DFT (r2SCAN) gives Hf3Rh2NiGa3 (10-10) [P-62m] (d_slab = 6.1 Å) an average nearest-neighbour interatomic distance of 2.565 Å, a film thickness (nucleus to nucleus) of 4.480 Å and a shortest interatomic distance of 2.445 Å.

PBEsol+SOC predicts that Li2IrI3Br3 [P1] has a density of electronic states g(E) within roughly 0.4 eV on either side of the Fermi level of 0.480 states/eV per atom.

r2SCAN+D4 predicts that Cd2ZnSSe2 [P3m1] has a cell volume per atom of 25.3 A^3/atom.

r2SCAN+D4 gives Ba2Ag2S2Se [C2/m] an enthalpy of formation of -1.43 eV atom⁻¹.

r2SCAN+rVV10 gives Bi substituting for Cu in CuCr2Te4 [I41/amd] (1 in 4) a density of electronic states g(E) within roughly 0.4 eV on either side of the Fermi level of 0.288 states/eV per atom, a spin polarisation of the electronic states near the Fermi level of 30.56 %, a total spin magnetic moment of the cell of 22.75 μ_B and a largest atomic spin magnetic moment of 3.278 μ_B.

GAM predicts that NiIn3 (1 0 0) [P42/mnm] (d_slab = 6.8 Å) (remark: doubtful: it includes the strain energy of another functional's geometry) has an E_surf of 0.61 J/m2.

PET-MAD-S 1.6 (machine-learned potential) gives SnSi4CGe4 [P1] a bulk modulus K of 88 GPa.

DFT (PBEsol) predicts that a (001) thin film of La3Pt2Cu4 (t_film ≈ 8 Å, surface ∥ parent {10-11}_hex, Ni replacing the outermost Cu) has a workfunction of 3.02 eV.

GAM gives the point defect Cl_Se (site 3 of 3) in MgCd3Se3Te [P3m1] (site fraction 1/12) a computed energy separation between the highest filled and lowest empty states of 0.000 eV.

MACE-MPA-0 (machine-learned potential) predicts that the point defect V_Zn^0 (site 1 of 2) in PtCu3Zn4 [Pmma] (32-site supercell, all Δμ = 0 relative to the elemental phases) has a formation energy E_f of 1.22 eV.

DFT (r2SCAN) predicts that V2CoNi3 [C2] has an enthalpy of formation of -0.14 eV atom⁻¹.

DFT (LDA) gives 2H-SrNiO3 a computed E_g of 0.98 eV.